First-principles data

When the reaction C2H4(g) → C2H4* (addition to dangling bonds; one C atom bonds to each site) at the two atoms of the upper terrace's last dimer (bare Si and bare Si) on Si(001)-(2×1):H surface with SB steps of the rebonded type, bare only at the reaction site (A = 4.73 nm² per surface cell) is calculated with RPBE//r²SCAN+rVV10 (remark: not checked against measurements), the adsorption energy of the reactant before it reacts (negative values mean binding) is -0.04 eV and the energy change on going from the separated reactants to the product is -1.76 eV.